At the ωB97M-V/SMD//B3LYP-D4 level, the third transition state in the aqueous cleavage of the Si-O bond of SiF3-OSi(NH2)3 (a cluster model of silicon oxynitride) by acid hydrolysis with H3O⁺ (3 further explicit waters, etchant at 1 mol/L, associative path; at this point: H transfer) shows a WBI of the Si–O bond to the leaving group of 0.40, a q_IAO(central Si) of 2.02 e and an IAO charge q(O) of the leaving atom of -0.90 e. At the LAK on r²SCAN geometries level, a Zn atom (bonded to 4 O; 2.59 Å from the defect) at interstitial H (charge +1; as a hydroxyl; nearest metals Zn at 2.3 Å, Zn at 2.4 Å, Zn at 2.4 Å, Zn at 2.6 Å and Zn at 2.7 Å) in amorphous InGaZnO_x (In/Ga/Zn molar ratio 1/1/4) (remark: such values missed their lab check; a learned potential made the glass; includes a lasting rearrangement of the glass) shows a QCC C_Q for Zn-67 of 27.7 MHz. At the DD-r²SCAN level, the V_P defect in InP (indium phosphide) (N↑ − N↓ equivalent to 0 μB at q = +3 and 1 μB at q = +2) (remark: one charge is never the lowest (negative U)) shows a mass-weighted displacement ΔQ between charge states +3 and +2 of 7.00 amu^½ Å and a peak atomic displacement for the +3/+2 charge-state pair of 0.34 Å. According to scalar-relativistic CCSD(T), the helium–niobium neutral-atom pair in isolation (CM-frame energies, classical scattering off the repulsive wall of the lowest electronic state found) (remark: not checked against measurements) has a diffusion cross section at 100 eV of 1.62 Å², a diffusion cross section at 300 eV of 0.814 Å², a diffusion cross section at 1000 eV of 0.320 Å² and a diffusion cross section at 3000 eV of 0.110 Å². At the HSE06-D3(BJ)//r²SCAN+rVV10 level, the reaction SiCl4(g) → SiCl3* + Cl* (dissociative adsorption; SiCl3 goes to the Si atom and Cl to the C atom) at an atom of a step's edge and a top atom bonded to it (bare C and bare Si) on otherwise H-covered 4H-SiC(0001) with bilayer steps (2.62 nm² cell) (remark: not checked against measurements) shows a reactant adsorption energy (negative if bound) of -0.70 eV and a reaction energy ΔE, separated reactants → product of -1.24 eV. At the DFT (r2SCAN) level, the (C_Si–Hᵢ) defect complex in quartz (silica) (P3₂21) (charge +1, C1 symmetry, local vibrational mode: the 6th highest of 6, mostly of atoms other than the defect's H and C, in a phonon gap) (remark: its lab check passed, but had no case like this) shows a harmonic wavenumber of 930 cm⁻¹. At the DFT (LDA) level, tetragonal (P42/nmc) HfO2 with Gd on 6.25% of the cation sites, Ti on 3.12% of the cation sites and compensating vacancies on 1.56% of the O sites (stress-free, one quasi-random Hf29Gd2TiO63 cell) (remark: the same calculation in r2SCAN+rVV10 missed its lab check) shows a mean strain-clamped static permittivity, electronic plus ionic of 38.7, a smallest principal value of εr^S (static) of 22.4, an intermediate principal value of the clamped static dielectric tensor of 44.5 and a largest principal static εr at constant strain of 49.1. According to ωB97M-V//r²SCAN+rVV10, the reaction Hf(NMe2)4 → HfC8H24N4(H)* (in which the surface's O-H bond parts, with what it took from the surface in brackets; Hf(NMe2)4 = tetrakis(dimethylamido)hafnium) at a full inhibitor layer of butylphosphonic acid (bound by BuPO3H2 + OH* → PC4H10O3* + H2O; 3.3 per nm²), less one molecule per cell, on OH-terminated amorphous HfO₂ (6.7 OH nm⁻²) (1.19 nm² of surface per supercell) (remark: not checked against measurements; from a constrained structure, not a true saddle; one patch of a glass that a learned potential made) has a transition-state energy relative to the separated reactants of -1.14 eV and a shift of the transition-state energy by the inhibitor, inhibited less uninhibited surface, each at its best site of 1.50 eV. According to r²SCAN+rVV10, the reaction In(CO)* + CO(g) → In(CO)2* at a top In atom (originally bonded to 6 F) on (011̄2) InF₃ surface (periodic surface cell, 1.17 nm² in area) (remark: not checked against measurements; a state may be metastable) has a ΔE_rxn for the ligand-uptake step of 0.83 eV. According to HSE06 on r²SCAN geometries, an O atom (bonded to 3 In; 3.88 Å from the defect) at an O vacancy holding one H (charge -1; as H on metal; the missing O was bonded to 3 In; nearest metals In at 2.0 Å, In at 2.0 Å, In at 2.2 Å, In at 3.3 Å and In at 3.8 Å) in amorphous In-Zn oxide (In:Zn = 2:1) (remark: such values missed their lab check; a learned potential made the glass; the structure isn't a minimum in HSE06; it may ionize in a larger cell; metals trap two of the electrons, and in HSE06 such forms are almost never as stable as charge +1; includes a lasting rearrangement of the glass) has a ¹⁷O quadrupolar coupling constant C_Q of 4.30 MHz. According to PBEsol on r²SCAN+rVV10 geometries, (In, W) co-doped anatase TiO₂ (2 In_Ti + 1 W_Ti in 8 f.u.) (stress-free P1 structure, lowest-energy arrangement identified, parent anatase axes, a ≤ b) (remark: this method missed its lab check) has an ε∞ along a of 5.86, an ε∞ (E ∥ b) of 5.71 and an ε^∞_cc of 5.48. At the LAK on r²SCAN geometries level, an O atom (bonded to 2 In and 1 Ga; 2.94 Å from the defect) at an O vacancy (charge 0; the missing O was bonded to 2 Ga and 1 Zn; nearest metals Zn at 1.3 Å, Ga at 1.6 Å, Ga at 1.7 Å, Ga at 3.5 Å and In at 3.8 Å) in amorphous InGaZnO₄ with a low mass density of 4.75 g cm⁻³ (remark: such values missed their lab check; a learned potential made the glass) shows a ¹⁷O quadrupolar coupling constant C_Q of 4.37 MHz.